First-principles data

compound; space group; theory; result
C10H8N4O6V; P21; r2SCAN+rVV10 shifted to the HSE06 gap; "n (λ = 589 nm, E nearly ⊥ ab) 1.74; refractive index at 589 nm for light polarized at 4° to a 1.83; refractive index for 589 nm light polarised parallel to the b-axis 1.93"
SrMgRu2O8; P-3m1; r2SCAN shifted to the HSE06 gap; "index of refraction at 589 nm for light polarized perpendicular to the c-axis 2.22; index of refraction along c at a wavelength of 589 nm 2.10"